Formula; Symmetry; Method; Wulff-averaged surface energy from slabs optimized by a machine learning interatomic potential without DFT relaxation [J/m²]; Area fraction of the dominant facet family in the Wulff shape (MLIP-relaxed slabs, no DFT relaxation) [%]; Wulff shape flatness (MLIP-relaxed slabs, no DFT relaxation); Elongation of the Wulff polyhedron based on surface slabs relaxed by a machine-learned force field instead of DFT; ECS sphericity from MLFF-relaxed slabs without DFT relaxation
Na2CaTaAs3; Pnma; a learned potential, on slabs that it relaxed and DFT didn't; 0.52; 47; 1.49; 1.63; 0.84